First-principles data

PET-OMat-S (machine-learned potential) run on V3CrRu4 (space group Im-3m) finished: Debye characteristic temperature from elastic data = 403.7 K
PET-OMat-S (machine-learned potential) run on TiRhAl5 (space group P4/mmm) finished: atomic volume = 16.3 A^3/atom
r2SCAN meta-GGA run on NaZn2GaO4 (space group I-42m), +1% equibiaxial strain in (110) finished: unit cell dimension a = 4.829 angstrom, c lattice constant = 8.468 angstrom, density = 4.836 g/cm³, ⟨d_NN⟩ = 1.935 angstrom, minimum first-shell distance around Zn = 1.988 angstrom, maximum distance from Zn to its first-shell neighbors = 1.994 angstrom
HSE06 hybrid DFT run on zirconium orthogermanate (space group I4_1md), using the ZrPbO4 cell parameters finished: theoretical bandgap energy = 2.58 eV
optB88-vdW run on Li2CdGeBr6 (space group R3) finished: Debye characteristic temperature from elastic data = 181.1 K
r2SCAN+D3(BJ)-ATM run on MgBi4O8 (space group P-1), +1% equibiaxial strain in (001) finished: atomic volume = 15.3 A^3/atom
DFT (PBEsol) run on Cd4MgTe5 (space group R3m) finished: frequency of the lowest Γ-point optical mode (negative values denote imaginary frequencies) = 20.40 1/cm
DFT-LDA run on AgCu2AsO4 (space group Pmn21) (remark: doubtful: it includes the strain energy of another functional's geometry) finished: E_form = -0.87 eV/atom
HSE06 hybrid DFT run on hexagonal YPdAl (space group P-62m) (remark: doubtful: the average over energy may be far from the value at the Fermi level itself, and can even change the other way) finished: D(E) averaged from about 0.2 eV below to about 0.2 eV above E_F = 0.547 states/eV per atom
r2SCAN meta-GGA run on RbBeCl3 (space group Cmc2_1) finished: atomic volume = 27.1 A^3/atom
DFT (PBEsol) run on Mg2AuIn (space group Cmmm) finished: E_form = -0.31 eV/atom
r2SCAN meta-GGA run on Zr5TiSn2 (space group I4/mmm), +3% shear strain between [001] and [110] finished: frequency of the lowest Γ-point optical mode (negative values denote imaginary frequencies) = 40.23 1/cm